Simulation summary

We ran MACE-MPA-0 (machine-learned potential) on HfNbSSeTe<sub>2</sub> (P1) (remark: doubtful: it includes the strain energy of another functional's geometry) and found that its energy of mixing ΔE<sub>mix</sub> (reference states: HfNbSe<sub>2</sub>Te<sub>2</sub> and HfNbS<sub>2</sub>Te<sub>2</sub>, both in space group Cm) is 0.393 meV atom⁻¹.

We ran MACE-MPA-0 (machine-learned potential) on ordered HfNbSe<sub>1.5</sub>S<sub>0.5</sub>Te<sub>2</sub> (P1) (remark: doubtful: it includes the strain energy of another functional's geometry) and found that its energy of mixing ΔE<sub>mix</sub> (reference states: HfNbSe<sub>2</sub>Te<sub>2</sub> and HfNbS<sub>2</sub>Te<sub>2</sub>, both in space group Cm) is 1.541 meV atom⁻¹.